Ca2AuCuP2 (space group P-6m2, #187), neutral Au antisite on the Ca site, 24 atoms/cell | OFR2 (remark: doubtful: the average over energy may be far from the value at the Fermi level itself, and can even change the other way) | electronic DOS in a window of about ±0.4 eV centered on the Fermi energy 0.121 states/eV per atom
TiMnGa4 (space group P4/mmm, #123), Hf at the Ti position, 1 out of 4 | HSE06 hybrid DFT | electronic DOS in a window of about ±0.4 eV centered on the Fermi energy 0.216 states/eV per atom
Hf2Ti2Se7Te, neutral vacant Se site (site 7 of 7) in a sheet, 36 atoms/cell | r²SCAN+SOC | electronic DOS in a window of about ±0.4 eV centered on the Fermi energy 0.404 states/eV per atom
B11 TiAu | SG4 | electronic DOS in a window of about ±0.4 eV centered on the Fermi energy 0.600 states/eV per atom